Computed values

r²SCAN+rVV10 run on I4/mcm CuAl2(110) on Pm-3m YB6(111) finished: work of separation per unit area = 1.80 J/m2, d_min (film–substrate) = 2.16 Å, Φ(CuAl₂) − Φ(YB₆) = 0.385 eV
r²SCAN+rVV10 with HSE06 band edges run on titanium nitride (100) on a silver chloride (100) substrate (remark: this method failed a lab check: a barrier's change between two metals on one substrate) finished: electron injection barrier = 0.705 eV, hole injection barrier = 1.65 eV
r²SCAN+rVV10 run on Fm-3m Au(111) on I41/amd YSi2(101), fit 3 finished: work of separation per unit area = 2.52 J/m2, d_min (film–substrate) = 2.37 Å, Φ(Au) − Φ(YSi₂) = 1.61 eV
r²SCAN+rVV10 run on Fd-3m LaRh2(110) on Pna21 LiB3O5(100) finished: d_min (film–substrate) = 2.18 Å, interface dipole barrier = -0.646 eV